Computed values

Crystal & Symmetry & Theory & Result & observed \\
\hline
CsScO2 & P4/nmm & r²SCAN+rVV10 & mass density 4.62 g/cm3; energy relative to competing phases 3 meV atom⁻¹; cohesive energy 5.63 eV/atom & - \\
Sr$_2$Ce$_4$HfN$_8$ & I4/mmm & r2SCAN meta-GGA & mass density 6.84 g/cm3; energy relative to competing phases 229 meV atom⁻¹; cohesive energy 5.59 eV/atom & - \\
MnFe$_5$Al$_6$ & Cmmm & r2SCAN meta-GGA & mass density 5.30 g/cm3; energy relative to competing phases -9 meV atom⁻¹; cohesive energy 4.28 eV/atom; density of states at the Fermi level 0.35 per eV per atom & - \\
Ir2Nb4N3 & R3m & r2SCAN meta-GGA & mass density 11.86 g/cm3; energy relative to competing phases 173 meV atom⁻¹; cohesive energy 6.96 eV/atom; density of states at the Fermi level 0.43 per eV per atom & - \\
Rb2TeO2F4 & I4/mmm & r²SCAN+rVV10 & mass density 4.20 g/cm3; energy relative to competing phases 18 meV atom⁻¹; cohesive energy 3.77 eV/atom & - \\
V$_2$W$_{10}$N$_{13}$ & P4/mbm & r2SCAN meta-GGA & mass density 12.80 g/cm3; energy relative to competing phases 65 meV atom⁻¹; cohesive energy 6.62 eV/atom; density of states at the Fermi level 0.21 per eV per atom & - \\
TiGaAl$_2$ & I4/mmm & r2SCAN meta-GGA & mass density 4.56 g/cm3; energy relative to competing phases -2 meV atom⁻¹; cohesive energy 4.12 eV/atom; density of states at the Fermi level 0.36 per eV per atom & - \\
Cd$_2$SnO$_4$ & Pbca & r2SCAN meta-GGA & mass density 7.42 g/cm3; energy relative to competing phases 29 meV atom⁻¹; cohesive energy 3.89 eV/atom & - \\
TiPt2Cd & Pmma & r2SCAN meta-GGA & mass density 13.96 g/cm3; energy relative to competing phases 72 meV atom⁻¹; cohesive energy 4.99 eV/atom; density of states at the Fermi level 0.58 per eV per atom & - \\
NbCl$_4$ & C2/m & r²SCAN+rVV10 & mass density 3.21 g/cm3; energy relative to competing phases -16 meV atom⁻¹; cohesive energy 4.02 eV/atom & density 3.2 g/cm³ (monoclinic, 298 K) \\
Ba$_2$AgO$_3$ & Immm & r²SCAN+rVV10 & mass density 6.66 g/cm3; energy relative to competing phases -45 meV atom⁻¹; cohesive energy 4.80 eV/atom & - \\
HgGeF$_6$ & R$\bar{3}$ & r2SCAN meta-GGA & mass density 6.00 g/cm3; energy relative to competing phases -90 meV atom⁻¹; cohesive energy 3.48 eV/atom & - \\
Ti$_6$ON$_2$ & P$\bar{3}$1m & r2SCAN meta-GGA & mass density 4.99 g/cm3; energy relative to competing phases 15 meV atom⁻¹; cohesive energy 6.12 eV/atom; density of states at the Fermi level 0.67 per eV per atom & - \\
LiGaO$_2$ & Pna2$_1$ & r2SCAN meta-GGA & mass density 4.21 g/cm3; energy relative to competing phases -87 meV atom⁻¹; cohesive energy 4.74 eV/atom & density 4.19 g/cm³ (orthorhombic, class 2mm) \\
BaThO$_3$ & Pnma & r²SCAN+U & mass density 7.58 g/cm3; energy relative to competing phases 10 meV atom⁻¹ & BaThO3 (phase not stated): density 7.66 g/cm³ \\
ErPdGa$_2$ & Cmcm & r2SCAN meta-GGA & mass density 9.58 g/cm3; energy relative to competing phases -35 meV atom⁻¹; density of states at the Fermi level 0.36 per eV per atom & - \\
Mg4Ir6AuAs6 & Im-3m & r2SCAN meta-GGA & mass density 11.20 g/cm3; cohesive energy 4.52 eV/atom; density of states at the Fermi level 0.389 per eV per atom & - \\
RbHf2SbS6 & C2/m & r2SCAN meta-GGA & mass density 4.19 g/cm3; energy relative to competing phases -26 meV atom⁻¹; cohesive energy 4.83 eV/atom & - \\
Ca2OTe & P4/nmm & r2SCAN meta-GGA & mass density 4.05 g/cm3; energy relative to competing phases 26 meV atom⁻¹; cohesive energy 4.86 eV/atom & - \\
Ni$_2$Ga$_2$Ge & P$\bar{3}$m1 & r2SCAN meta-GGA & mass density 7.96 g/cm3; energy relative to competing phases 50 meV atom⁻¹; cohesive energy 4.07 eV/atom; density of states at the Fermi level 0.26 per eV per atom & - \\
Ti$_2$N & P$\bar{3}$m1 & r2SCAN meta-GGA & mass density 4.93 g/cm3; cohesive energy 6.15 eV/atom; density of states at the Fermi level 0.754 per eV per atom & Ti2N (P42/mnm): density 4.913 g/cm³ (X-ray density) \\
brianite (Na$_2$CaMg(PO$_4$)$_2$) & - & r2SCAN meta-GGA & mass density 3.16 g/cm3; cohesive energy 5.32 eV/atom & density 3.1 g/cm³ (brianite, synthetic) \\
Rb6Al3H4F11 & P-42m & r2SCAN meta-GGA & mass density 3.10 g/cm3; cohesive energy 4.08 eV/atom & - \\
CaAlSbTe & P6$_3$mc & r²SCAN+rVV10 & mass density 4.25 g/cm3; energy relative to competing phases 186 meV atom⁻¹; cohesive energy 3.71 eV/atom & - \\
Li$_4$Ca$_4$Sb$_3$As & Pmn2$_1$ & r²SCAN+rVV10 & mass density 3.74 g/cm3; energy relative to competing phases 13 meV atom⁻¹; cohesive energy 3.36 eV/atom & - \\
Ti$_3$W$_2$B$_4$C$_4$ & R$\bar{3}$m & DFT (PBEsol) & mass density 8.40 g/cm3; energy relative to competing phases 240 meV atom⁻¹; density of states at the Fermi level 0.06 per eV per atom & - \\
Ti3SnO8 & P2 & r²SCAN+rVV10 & mass density 5.11 g/cm3; energy relative to competing phases 16 meV atom⁻¹; cohesive energy 6.42 eV/atom & - \\
Cs2PdTe2 & Immm & r²SCAN+rVV10 & mass density 5.52 g/cm3; energy relative to competing phases -23 meV atom⁻¹; cohesive energy 3.18 eV/atom & - \\
Ba5In3HfTa3O18 & C2/m & r2SCAN meta-GGA & mass density 7.94 g/cm3; energy relative to competing phases 28 meV atom⁻¹; cohesive energy 6.29 eV/atom & - \\
Nd$_7$Sc$_8$ThO$_{24}$ & Pm & r2SCAN meta-GGA & mass density 6.32 g/cm3; energy relative to competing phases 35 meV atom⁻¹; density of states at the Fermi level 0.13 per eV per atom & - \\
Fe$_7$Sn & Im$\bar{3}$m & r2SCAN meta-GGA & mass density 8.26 g/cm3; energy relative to competing phases 76 meV atom⁻¹; cohesive energy 4.41 eV/atom; density of states at the Fermi level 0.47 per eV per atom & - \\
Sc4SeS4 & I4/m & r2SCAN meta-GGA & mass density 3.58 g/cm3; energy relative to competing phases 15 meV atom⁻¹; cohesive energy 5.54 eV/atom; density of states at the Fermi level 0.36 per eV per atom & - \\